First-principles data

[DFT (r2SCAN)] Si located at the Σ7 (0001) twist grain boundary of hcp Ru, one solute atom per 1.33 nm² (remark: only its sign was checked against measurements): change in ideal work of separation per segregant atom, Rice-Wang thermodynamic model, segregant at its most favourable site on either fracture surface (negative if embrittling) = -0.57 eV, areal change in separation energy caused by the solute, for the most favorable site on either fracture surface = -0.07 J/m2
[PBEsol ΔSCF on r2SCAN+rVV10 geometries] gaseous bis(acetylacetonato)zinc (Zn(acac)2), O atom (bonded to C and Zn; one of 4 alike), isolated molecule (remark: its lab check passed, but lacked some of these elements): O 1s XPS binding energy on the vacuum scale with single-line experimental calibration = 537.26 eV, O 1s binding energy shift relative to O bonded to 2 H in gas-phase H2O = -2.64 eV
[DFT (r2SCAN)] N vacancy near the interface of Si3N4 on polar Al0.25Ga0.75N surfaces, 3.7 Å into the amorphous Si3N4 from interface 2, the N face, (000-1), of Al0.25Ga0.75N against Si3N4, at a site bonded to 3 Si, Fermi level at the VBM of Al0.25Ga0.75N, against N2 molecules (remark: one site in one model; includes a wider rearrangement of the stack; the defect moves or rebonds away from this site; not converged with the cell's size; not checked against measurements): defect formation energy E_f for q = +3 = -1.39 eV
[r2SCAN+rVV10//rev-vdW-DF2] CH-covered Co/Si-terminated CoSi2(110), 1.21 nm² cell (remark: not checked against measurements; the surface itself rearranges): mean energy of formation per adsorbate from CH4(g) and H2(g) at 9.9 per nm² = 1.38 eV, mean energy of formation per adsorbate from CH4(g) and H2(g) at 12.4 per nm² = 1.76 eV
[DD-PBE0 on r2SCAN+rVV10 geometries] SrTiO3 in its perovskite form, (111) film at +0.5% biaxial strain, space group Cc (remark: not checked against measurements; its symmetry isn't settled): calculated Eg = 3.46 eV
[r2SCAN+rVV10] organosilica glass (SiCOH) with equimolar CH3 and Si (model composition Si22C22O33H66), one H2 molecule, at one cell's lowest site, centred 2.7 Å from the nearest atom of the undisturbed glass, closest contact H to H 2.46 Å, at rest (remark: the glass is a bond-switching model): Bader charge q_mol of the molecule = 0.00 e, internuclear distance of the molecule's bond = 0.746 Å, maximum atomic displacement of the glass = 0.09 Å, distortion energy of the glass matrix = 0.00 eV
[transition-state theory on optB88-vdW//r2SCAN+rVV10 (no better than guessing on published processes)] bare Ru(0001) vs. methylated amorphous SiO2 standing in for SiOCH, σ(Si-CH3) = 2.8 nm⁻², σ(OH) = 1.4 nm⁻², initial uptake of (1,3-cyclohexadiene)(p-cymene)ruthenium after the inhibitor acetic acid (100 Pa; a full layer wherever it stays), precursor at 10 Pa (remark: r2SCAN+rVV10 missed its lab check on sticking probabilities; first steps on ideal surfaces, not a film's selectivity; one patch of a glass that a learned potential made; the slab may have a lower form; this approach missed its lab check on selectivity; uptake on Ru(0001) is rough; uptake on SiOCH is rough): lg of the substrate-to-substrate uptake rate ratio, Ru(0001) divided by SiOCH, T = 150 °C = -17.8, lg of the substrate-to-substrate uptake rate ratio, Ru(0001) divided by SiOCH, T = 250 °C = -13.5
[CCSD(T)//ωB97X-D3(BJ)] the gas-phase ion-pair formation e⁻ + Si(NH2) → Si⁺ + NH2⁻ + e⁻ (remark: not checked against measurements): thermochemical reaction threshold ΔE(0 K) = 11.73 eV
[hybrid DFT (HSE06)] H_i near the SiO2/4H-SiC interface on the polar c-plane faces, 1.6 Å into the amorphous SiO2 from interface 1, the Si face, (0001), of 4H-SiC against SiO2, bonded to 1 O at charge +1, bonded to 1 Si at charge -1 (remark: one site in one model; the H stays a proton, with its electrons on the stack's own atoms; its depth differs with its charge; this method missed its lab check): effective correlation energy U for defect charge q = 0 = -1.46 eV
[ωB97M-V//ωB97X-D3(BJ)] gas-phase fragmentation [As(NH2)]⁻ → [NH2]⁻ + As (remark: not checked against measurements): D(0 K) = 2.68 eV
[RPBE on rescaled r2SCAN geometries] CMo2 (Pbcn, orthorhombic), point defect V_C^×, removed C referred to the pure element (remark: not checked against measurements): E_f = 0.96 eV
[r2SCAN+rVV10//rev-vdW-DF2] MoO2Cl2 adsorbed on Mo(110) precovered with 16.9 Si per nm², 1.12 nm² cell (remark: the same calculation in rev-vdW-DF2 missed its lab check on clean surfaces; the surface itself rearranges; the layer rearranges into a higher form than its reference, and a lower one may exist; a ligand has nearly left the adsorbed molecule): binding energy to the surface (negative if bound) = -1.99 eV
[ωB97M-V/SMD//B3LYP-D4 with 12 explicit outer waters] the aqueous equilibrium C6H6NO2⁺ ⇌ C6H5NO2 + H⁺, ligand, in any protonation state: picolinate (remark: the method's mean absolute error on like measurements is 1.1 log units): acidity constant pK_a at 25 °C = 0.9, ΔG°_rxn(25 °C) = 5.0 kJ/mol
[ωB97M-V//ωB97X-D3(BJ)] gaseous MoCp2(OH)⁺, singlet, cation of: bis(cyclopentadienyl)(hydroxo)molybdenum: ΔE_elec(triplet − singlet) = 0.42 eV
[rev-vdW-DF2] trimethyl(pyrrolidino)silane adsorbed on W(110), with half a layer of O in threefold hollows (2×1), coverage 0.88 per nm², intact: min. d(H–W), adsorbate H to surface W = 2.19 Å
[HSE06 (relaxed in HSE06) + transition-state theory with r2SCAN prefactors] an O vacancy in amorphous Ga-Zn oxide (Ga:Zn = 1:1), 162-atom sample no. 6 (remark: a learned potential made the glass; not checked against measurements): diffusion activation energy of the defect (charge state +2, 100–400 °C) = 1.57 eV, base-10 logarithm of the diffusivity prefactor D0 in cm²/s in the +2 charge state, 100–400 °C = -2.6
[DFT-PBEsol] cluster of 4 Ta atoms on Cu(100), unreacted with the surface (remark: the same calculation in r2SCAN+rVV10 missed its lab check): energy of the heaped or upright form less the flat-lying form = 1.36 eV
[harmonic transition-state theory on rev-vdW-DF2] H-transfer step from adsorbed CH3CH(CH3)OH to the Ir(111) surface, CH3CH(CH3)OH* → CH3CH(CH3)O* + H* (remark: this method missed its lab check on barriers): log10 of the forward rate constant in s⁻¹ at 200 °C = 7.0, log10 of the forward rate constant in s⁻¹ at 300 °C = 8.0, log10 of the forward rate constant in s⁻¹ at 400 °C = 8.6, common logarithm of the rate constant of the back reaction in s⁻¹ per site, at 300 °C and unit coverages = 7.7, log10 of the reactive sticking probability at 300 °C = -1.6
[HSE06 on r2SCAN geometries] amorphous InGaZnO4 with a low mass density of 5.24 g cm⁻³, O atom (neighbours Ga at 1.89 Å (which has 4 O), Ga at 1.96 Å (4 O), Ga at 2.01 Å (4 O); 1.77 Å from the defect) at an O vacancy (charge +2; the missing O was bonded to 2 Ga and 1 Zn; nearest metals Ga at 1.8 Å, Ga at 2.0 Å, Zn at 2.3 Å, Zn at 3.0 Å and Zn at 3.7 Å) (remark: such values missed their lab check; a learned potential made the glass; includes a lasting rearrangement of the glass): NQCC C_Q for ¹⁷O = 6.57 MHz, asymmetry ηQ of the quadrupole coupling tensor = 0.66
[LAK + Boltzmann transport with a constant relaxation time] Mo5SiB2 (I4/mcm), r2SCAN structure (remark: the same calculation in r2SCAN missed its lab check on Hall coefficients for a constant mean free path): ordinary Hall coefficient for B ∥ a and ωcτ ≪ 1 at 295 K (RH < 0 for electrons) = -0.735 ×10⁻¹⁰ m³/C, ordinary Hall coefficient R0 in the low-field limit (T = 295 K, H ∥ c, negative for electrons) = -2.87 ×10⁻¹⁰ m³/C, 295 K ordinary Hall coeff. (low field, avg. over directions, − for electrons, + for holes) = -1.45 ×10⁻¹⁰ m³/C
[DFT-PBEsol] interstitial O at the Σ5 (210)[001] symmetric tilt grain boundary in fluorite NiSi2, one solute atom per 1.30 nm² (remark: not checked against measurements): E_seg at the most stable site, relative to a bulk NiSi2 interstitial site (negative = bound) = -1.73 eV
[r2SCAN+rVV10] wurtzite AlN co-doped with Ca (33.3% of cation sites) and Ta (16.7% of cation sites), stress-free, one quasi-random Al24Ca16Ta8N48 cell: ε⊥^S (static, E ⊥ c) = 11.97, static dielectric constant along c at fixed strain = 13.16
[r2SCAN on r2SCAN+rVV10 geometries] SiCO glass without hydrogen (carbon content 9 at.%, represented by Si42C10O64), reaction Si-O + H2O → Si-OH + H-O of one molecule with one Si-O bond, mean over 3 typical bonds (remark: the same calculation in r2SCAN+rVV10 missed its lab check on reaction energies; the glass is a bond-switching model; at some sites the attacked bond doesn't fully break): energy of reaction from the separated gas molecule and glass, negative when energetically favored = 0.61 eV
[DFT (r2SCAN)] In-Zn-O in the amorphous phase (In:Zn at. ratio 1:1), In atom (bonded to 6 O; to 5 O without the defect; 2.95 Å from the defect) at interstitial H (charge -1; as a hydroxyl; nearest metals Zn at 2.5 Å, In at 2.6 Å, In at 2.7 Å, Zn at 2.8 Å and In at 2.8 Å) (remark: such values missed their lab check, which had only other elements; a learned potential made the glass; it may ionize in a larger cell; metals trap two of the electrons, and in HSE06 such forms are almost never as stable as charge +1; includes a lasting rearrangement of the glass): QCC C_Q for In-115 = -274 MHz, asymmetry ηQ of the quadrupole coupling tensor = 0.50